Computed values

Calculations on gaseous RuF2(OH)⁻ (quintet, anion of: difluoro(hydroxo)ruthenium) with ωB97X-D3(BJ) (remark: a ground state's spin is unsure) yield a zero-point energy of 0.410 eV, a lowest harmonic wavenumber of 77 cm-1 and a highest harmonic wavenumber of 3875 cm-1.
With PBEsol ΔSCF on r2SCAN+rVV10 geometries, we obtain for a surface Ni atom (bonded to 4 Si, and to Cl of the adsorbate; 0.2 Å above the adsorbate-free surface's top heavy atom) beside reacted WCl6 (split into Cl4W (on Ni and Si) and 2 × Cl (on Si)) on bare Pnma-NiSi(010) (shortest cell edge along b) (adsorbed at an areal density of 0.89/nm²) (remark: its lab check passed, but had no case like this; the thin slab distorts; the surface is metastable, as it has a lower form; its calibration, in a metal, may not carry over; other products may be lower) a core-level Ni 2p3/2 binding energy (from the Fermi level, calibrated to one measured line) of 852.87 eV.
With r2SCAN meta-GGA, we obtain for interstitial C in RuSi (Pm-3m) a relaxation volume (216-site supercell) of 11.5 Å³, a distance from the defect atom to the nearest Si atom of 1.79 Å and a Bader charge of the C defect atom of -2.06 e.
Calculations on magnesium oxide (Fm-3m) (pure shear stress on the (111) plane in the [-1-12] direction) with r2SCAN meta-GGA yield a lowest phonon frequency (over a small supercell's wavevectors without the translations, negative if imaginary, at 14% shear strain) of 2.70 THz.
With DD-PBE0, we obtain for interstitial H in amorphous In-Ga oxide (In:Ga = 1:5) (remark: a learned potential made the glass; not checked against measurements; some of its traps are shallow in r2SCAN, and may ionise in a larger cell) a standard deviation over sites of the energy as a hydroxyl beside two trapped electrons less that as a hydride (charge -1) of 0.32 eV.
Calculations on a substitutional Ni impurity in diamond cubic silicon (charge -2, spin 1, about C3v symmetry, nucleus: Si with 4 Si at 2.35 to 2.36 Å, 6.02 Å from the atom with the most spin, mean of 3 alike) with PBEsol on HSE06 geometries (remark: the isotropic part lacks core polarization) yield an isotropic ²⁹Si hyperfine coupling a of -3.21 MHz and an axial ²⁹Si hyperfine coupling b (A∥ = a + 2b) of -1.00 MHz.
Calculations on an O vacancy with 2 N in place of 2 O beside it near the interface of amorphous Al2O3 on amorphous InGa3Zn2O8 (0.7 Å into the amorphous Al2O3 from interface 1) with HISS (remark: one site in one model; the same calculation in HSE06 missed its lab check) yield a transition level above valence band of amorphous InGa3Zn2O8 (+3/+2) of 2.24 eV.
With ωB97M-V//ωB97X-D3(BJ), we obtain for the capture of a free electron by vapor-phase SiH2(AsH3) with dissociation to SiH2⁻ + AsH3 (remark: not checked against measurements) a thermochemical threshold energy at 0 K of -0.26 eV.
With DFT (PBEsol), we obtain for the band of the antisymmetric C-H stretch of CH3 bonded to C (2 modes per cell) at the reacting site after the step O-H* + Si(nPr)(OMe)3 → O-Si(nPr)(OMe)2* + MeOH on amorphous SiO2 slab bearing 4.1 OH per square nanometer of surface (lateral cell size 1.5 nm²) (remark: not checked against measurements; one small patch, and a learned potential made the glass; the product may have lower forms) an infrared intensity (per cell, field normal to the surface) of 6.3 km/mol.
With r2SCAN with HSE06 band edges, we obtain for interstitial Ar in C (Fd-3m) (remark: the carriers may be the host's own; a lower state may be missing; an unsure finite-size correction; the host's gap may be too narrow) a transition level above valence band (+2/+1) of 0.82 eV and a transition level below conduction band (+2/+1) of 4.47 eV.
With r2SCAN meta-GGA, we obtain for 3C-SiC:As (F-43m, 1.56% of Si sites, [As] = 7.6×10²⁰ cm⁻³) (periodically doped with neutral impurities, r2SCAN cell parameters from before doping, excluding SOC) (remark: not checked against measurements) a band velocity relative to the undoped band's (corrected for the array's band folding, at the Fermi surface) of 0.99, a spectral weight kept by the unfolded band (at the Fermi surface) of 99 %, a share of the band on As (at the Fermi surface) of 2.4 % and a share of the band on the replaced atom before doping (at the Fermi surface) of 1.1 %.
Calculations on the gas-phase dissociative electron attachment e⁻ + SiH2Et2 → SiH2Et + C2H5⁻ with B2GP-PLYP-D3(BJ)//ωB97X-D3(BJ) (remark: not checked against measurements) yield a thermochemical threshold energy at 0 K of 3.90 eV.
Calculations on tetragonal (P42/nmc) Hf0.5Zr0.5O2 with Cd on 3.12% of the cation sites and compensating vacancies on 1.56% of the O sites (stress-free, one quasi-random Zr16Hf15CdO63 cell) with DFT (PBEsol) (remark: the same calculation in r2SCAN+rVV10 missed its lab check) yield a mean static permittivity (at fixed strain) of 66.1, a lowest principal static permittivity (at fixed strain) of 20.4, a middle principal static permittivity (at fixed strain) of 76.1 and a highest principal static permittivity (at fixed strain) of 101.8.
With r2SCAN+rVV10, we obtain for Bi on free-standing graphene with an O_4 divacancy (O substituting rim carbons) (remark: this method missed its lab check) a binding energy (at its deepest site, against the free atom, positive if bound) of 0.20 eV, an energy relative to the free atom (at the transition state for passing through) of 2.10 eV, an energy relative to bulk Bi (at its deepest site) of 2.35 eV, an energy relative to bulk Bi (at the transition state for passing through) of 4.65 eV, an energy relative to an adatom on the pristine sheet (at its deepest site) of -0.02 eV and an energy relative to an adatom on the pristine sheet (at the transition state for passing through) of 2.28 eV.
Calculations on the reaction CH3C(CH3)NCHC* → CH3C(CH2)NCHC* + H* on Si-terminated NiSi2(111) with r2SCAN+rVV10//rev-vdW-DF2 (remark: not checked against measurements) yield a reaction energy (each species adsorbed separately) of -0.08 eV.
Calculations on an ordered monolayer of the carboxylic acid C12H22O2 (R-COOH → RCOO* + H*, R = undec-10-enyl, H* on a surface anion) on clean (-111) surface of monoclinic HfO2 (2.29 molecules/nm², 1 per cell) with rev-vdW-DF2 (remark: not checked against measurements) yield a reaction energy per molecule (from the uncoated surface and the gas, negative if favourable) of -3.26 eV and a reaction energy per area (from the uncoated surface and the gas, negative if favourable) of -7.5 eV/nm².